We ran an independent-particle absorption spectrum (r2SCAN+U) on Sr$_3$Mo$_2$O$_7$ (space group C2/c) and found that its maximum theoretical power conversion efficiency (PCE) of a solar absorber layer 100 nm thick is 11.3 %.

When Ti$_3$Mo$_3$B$_4$ (space group Amm2) is calculated with r2SCAN, with independent particles, the k$_{film}$(193 nm) is 2.45, the n$_{film}$(193 nm) is 1.79 and the film thickness required to reach an optical density of 3 at 193 nm is 43 nm.

When GeSiS3 (space group P21/c) is calculated with r2SCAN+rVV10, the G-modulus is 14 GPa and the Young's modulus is 34 GPa.

When Pd$_2$SeS (space group P4$_2$) is calculated with r2SCAN+rVV10, the volume is 18.5 A^3/atom.

We ran optB88-vdW on Ti$_2$FeSi$_2$ (space group C2/m) and found that its volume is 14.1 A^3/atom.

We ran r2SCAN on Zr2Mn3Ni (space group R-3m) and found that its volume is 16.0 A^3/atom.

When antiperovskite Ca$_3$BiN (space group Pm-3m) is calculated with r2SCAN, the phononic thermal conductivity κ$_{ph}$ parallel to the crystallographic a axis at 300 K from the BTE at the r2SCAN level is 5.12 W/(m K), the κ$_L$ along b at 300 K (r2SCAN, phonon BTE) is 5.12 W/(m K), the lattice thermal conductivity along the c axis at 300 K (BTE, r2SCAN) is 5.12 W/(m K), the phonon mean free path at 50% cumulative lattice thermal conductivity at 300 K (BTE, r2SCAN) is 9.2 nm, the r2SCAN-BTE orientationally averaged lattice thermal conductivity at 300 K in the isotopically pure limit is 5.18 W/(m K) and the four-phonon scattering fraction for heat-carrying modes at 300 K from the Boltzmann transport equation with r2SCAN is 7.9 %.

We ran r2SCAN+D4 on Pt$_3$Se$_4$ (space group C2/m) and found that its total magnetic moment per atom is 0.00 μB per atom.

We ran r2SCAN on Fe3Al2B2 (space group Cmmm) and found that its volume is 10.0 A^3/atom.

When Hf$_2$TiTe$_2$ (space group I4/mmm) is calculated with optB86b-vdW, the E$_f$ is -0.58 eV per atom.

When CaRu$_2$SiC (space group Cmcm) is calculated with r2SCAN, the E$_f$ is -0.46 eV per atom.

When AgSnTe$_2$ (space group P4/mmm) is calculated with r2SCAN, from the Fermi surface, the directionally averaged Drude plasma energy is 4.89 eV.

We ran strained cells' stresses (r2SCAN+rVV10) on ZnAlAsS (space group R3m) and found that its P-wave modulus (AMSET input) is 130 GPa.

When Mn5Co3 (space group Cmmm) is calculated with r2SCAN, the bulk modulus B is 145 GPa.

We ran r2SCAN+rVV10 on MgPd$_2$Si (space group Cmcm) and found that its calculated band gap is 0.00 eV.

We ran r2SCAN on a Li$_5$YS$_4$(001) slab (space group P2/m) and found that its γ$_{surf}$ is 0.38 J/m2.